- Cd₃MgSe₆Zn₂ in P3m1: PET-OMat-S (machine-learned potential) bulk modulus 47 GPa
- Ru₃Sc₂Si₃Zr in Amm2: PET-MAD-S 1.6 (machine-learned potential) bulk modulus 158 GPa
- Co₉CuPd₂ in Immm: EAM (force field) bulk modulus 167 GPa
- AsO₈VY₂ in I4̄m2: LDA bulk modulus 150 GPa
- Be₂N₃P in Cmc2₁: r2SCAN bulk modulus 230 GPa
- MoS₄Se₂V₂ in P3̄m1: rVV10 bulk modulus 44 GPa
- AlCaGaIr in R3m: PET-OMAD-S (machine-learned potential) bulk modulus 63 GPa
- Pb₃SnTe₄ in Pm3̄m: PET-OMAD-S (machine-learned potential) bulk modulus 44 GPa
- NaLiSn2Br6 in R3: HISS+SOC bulk modulus 9 GPa
- Fe₂O₇Sb₂ in C2/m: r2SCAN (remark: not the ground state) bulk modulus 83 GPa
- BeBi₂Cs₄ in R3̄m: PET-OMat-S+D3(BJ) (machine-learned potential) bulk modulus 10 GPa
- Al₃Ni₂Ta in Cmmm: PBEsol bulk modulus 163 GPa